Xe in No. 225 | LDA+SOC | hole effective mass (harmonic mean over directions): 1.723 m0
Br2C4F6Te in No. 15, at 6 GPa | r2SCAN+rVV10 | hole effective mass (harmonic mean over directions): 1.467 m0
C6H14Se5 in No. 5, at 3 GPa | HSE06+D3 (remark: doubtful) | hole effective mass (harmonic mean over directions): 1.271 m0
Ge2HfO8Si in No. 47 | DFT (LDA) | hole effective mass (harmonic mean over directions): 1.694 m0
Y4S3O4 in Amm2, at 3 GPa | SCAN | hole effective mass (harmonic mean over directions): 0.908 m0
Al8As4GaInP6 in No. 6 | TASK | hole effective mass (harmonic mean over directions): 0.345 m0
ordered GeSe0.75Te0.25 in No. 6 | DFT (LDA) | hole effective mass (harmonic mean over directions): 0.363 m0
B2Ge2H12N2 in No. 14, at 4 GPa | MS-PBEl | hole effective mass (harmonic mean over directions): 1.373 m0
C14H12O8S4 in No. 2, -1% biaxial strain in the (001) plane | rVV10 | hole effective mass (harmonic mean over directions): 2.045 m0
perfluoronaphthalene (C10F8) | HSE06+D3(BJ) (remark: doubtful) | hole effective mass (harmonic mean over directions): 8.813 m0
AlInN3Sc in No. 156, +2.4% uniaxial strain along [0001], other dimensions held | DFT-r2SCAN | hole effective mass (harmonic mean over directions): 0.541 m0 | E(ε) − E(0): 5.406 meV/atom | applied uniaxial stress (σ > 0 for tension): 5.655 GPa
BeCdPb2S4 in No. 156, on the lattice of Pb2CdBeSe4 | MVS | hole effective mass (harmonic mean over directions): 1.897 m0
O12Sn3SrTi4 in No. 38, at 8 GPa | DFT-r2SCAN | hole effective mass (harmonic mean over directions): 0.598 m0
F4SbTl in No. 5 | mBJ (remark: doubtful) | hole effective mass (harmonic mean over directions): 1.931 m0
BaClS in No. 12 | DFT-PBEsol (remark: doubtful) | hole effective mass (harmonic mean over directions): 2.430 m0
Sc2Se2Te in Immm, -0.5% biaxial strain in the (001) plane | DFT-PBEsol | hole effective mass (harmonic mean over directions): 0.208 m0 | E(ε) − E(0): 0.505 meV/atom | mean in-plane normal stress in the tension-positive convention: -0.632 GPa
Mg2Zn2SeTe3 in P-4m2 | DFT-r2SCAN | hole effective mass (harmonic mean over directions): 0.375 m0 | median optical transition energy: 5.372 eV
BiO2PSr5 in No. 8 | DFT (LDA) | hole effective mass (harmonic mean over directions): 0.971 m0
corundum-type In2O3, +6.75% shear strain between [1-100] and [11-20] | r2SCAN+D4 (remark: doubtful) | hole effective mass (harmonic mean over directions): 1.381 m0
C8H7NO2 in P21 | DFT (LDA) (remark: doubtful) | hole effective mass (harmonic mean over directions): 2.353 m0
AgGaS3Zn in No. 8, -2% biaxial strain in the (001) plane | DFT-PBEsol (remark: doubtful) | hole effective mass (harmonic mean over directions): 0.962 m0
Cd3MnTe4 in No. 160 | AM05 | hole effective mass (harmonic mean over directions): 0.234 m0 | largest atomic spin magnetic moment: 4.486 Bohr magnetons
B2InN3 in No. 176 | vdW-DF3-opt2 | hole effective mass (harmonic mean over directions): 1.665 m0
orthorhombic tridymite (O2Si) in No. 20, -1% uniaxial strain along [100] | MS-B86bl (remark: doubtful) | hole effective mass (harmonic mean over directions): 2.305 m0
MoS3 in No. 173 | mTASK | hole effective mass (harmonic mean over directions): 3.250 m0
AgFPbTe in No. 129 | WC (remark: doubtful) | hole effective mass (harmonic mean over directions): 0.585 m0
Ca2AuO2Cl in R-3m, -1% biaxial strain in the (0001) plane | MS0 (remark: doubtful) | hole effective mass (harmonic mean over directions): 1.471 m0
CaLa2O6Si in No. 148 | DFT-r2SCAN | hole effective mass (harmonic mean over directions): 1.495 m0 | G_VRH: 62.69 GPa | Young's modulus (Voigt–Reuss–Hill average): 166.1 GPa | stiffness matrix element C11: 259.7 GPa | stiffness matrix element C12: 108.0 GPa
C26H12Se8 in No. 2, on the lattice of C26H12S8 | r2SCAN+D3(BJ) (remark: doubtful) | hole effective mass (harmonic mean over directions): 0.823 m0
Cl6Fr2Te in No. 225, +2.4% biaxial strain in the (110) plane | MGGAC (remark: doubtful) | hole effective mass (harmonic mean over directions): 3.252 m0
As3B5PSb in No. 160, +0.5% biaxial strain in the (0001) plane | r2SCAN+D3(BJ) | hole effective mass (harmonic mean over directions): 0.274 m0
H8NC3Cl in No. 14 | r2SCAN+D3(BJ)-ATM | hole effective mass (harmonic mean over directions): 3.012 m0